DFT results

formula; system; functional; q_Hirshfeld(Zr) [e]; min. signed Hirshfeld charge on one Cl atom [e]; highest Hirshfeld charge on any Cl atom [e]; Hirshfeld charge of the NiPr₂ ligand [e]
gaseous ZrCl3(NiPr2); name: trichloro(diisopropylamido)zirconium; ωB97X-D3(BJ); 0.60; -0.22; -0.19; 0.03